First-principles data

CuAl2 (space group I4/mcm), cleavage on the (001) plane, C16 structure, cut between atomic planes 1.20 Å apart, with Cu outermost on one side and Al on the other | r2SCAN | density of broken bonds: 61.4 per nm² | longitudinal elastic stiffness along the plane's normal: 204 GPa